Simulation summary

Crystal & Space group & System & Method & Result & experimental value \\
\hline
HfSi3 (hafnium silicide) & Pmma, No. 51 & - & r2SCAN & mass density 6.28 g/cm^3; signed distance to the hull of all other phases (positive above) 117 meV per atom; cohesive energy 5.40 eV per atom; density of states at the Fermi level 0.22 per eV per atom & - \\
KCuO2 (potassium copper oxide) & Fd-3m, No. 227 & - & r²SCAN+U & mass density 4.64 g/cm^3; signed distance to the hull of all other phases (positive above) 282 meV per atom & - \\
Ti5Cr4 & P-3m1 & - & r2SCAN & mass density 5.42 g/cm^3; signed distance to the hull of all other phases (positive above) 84 meV per atom; cohesive energy 4.07 eV per atom; density of states at the Fermi level 0.74 per eV per atom & - \\
GaB (gallium boride) & P-1, No. 2 & - & r2SCAN & mass density 4.93 g/cm^3; signed distance to the hull of all other phases (positive above) 71 meV per atom; cohesive energy 4.44 eV per atom; density of states at the Fermi level 0.14 per eV per atom & - \\
Sr2YAlO5 (strontium yttrium aluminum oxide) & P2_1/c, No. 14 & - & r2SCAN & mass density 4.88 g/cm^3; signed distance to the hull of all other phases (positive above) 27 meV per atom; cohesive energy 6.19 eV per atom & - \\
Ga2TaO5 & P1 & - & r2SCAN & mass density 7.07 g/cm^3; signed distance to the hull of all other phases (positive above) 24 meV per atom; cohesive energy 5.91 eV per atom & - \\
AlB3N4 & P-43m & - & r2SCAN & mass density 3.44 g/cm^3; signed distance to the hull of all other phases (positive above) 357 meV per atom; cohesive energy 6.25 eV per atom & - \\
RuO4 (ruthenium oxide) & C2/c, No. 15 & spin polarization neglected & r2SCAN & mass density 3.50 g/cm^3; cohesive energy 4.21 eV per atom & RuO4 (monoclinic, C2/c): density 3.29 g/cm³ (298 K) \\